compound  space group  case  method  remark  result
2H-WS$_2$  P6$_3$/mmc  (Mo$_{\mathrm{W}}$ + V$_{\mathrm{S}}$) complex, 2H polytype, at the measured lattice, charge 0, atom: Mo with 5 S at 2.37 to 2.40 Å and 2 W at 3.03 Å, part of the defect  r2SCAN ΔSCF  such values missed their lab check, which had only other elements  Mo 3d core-level binding energy shift relative to substitutional Mo on the W site in charge state 0 -0.10 eV; Mo 3d initial-state CLS vs. Mo_W (q = 0) -0.02 eV; final-state component of the Mo 3d CLS (vs. Mo_W with q = 0) -0.08 eV
Mo(110)/a-Al$_2$O$_3$/Mo(110) (+6.2 O/nm²)  -  Mo atom (bonded to 1 H at 1.85 Å and 10 Mo at 2.62 to 3.16 Å; bonded to the added H; 2.0 Å into the electrode from the electrode's outer plane) at interstitial H (3.3 Å into the electrode from the electrode's outer plane) in a stack  r2SCAN ΔSCF  atoms' shifts narrowly missed their lab check; one small model of the interface; the stack has a lower, rebuilt form  Mo 3d core-level shift (CLS) referenced to the same atom in the defect-free cell -0.05 eV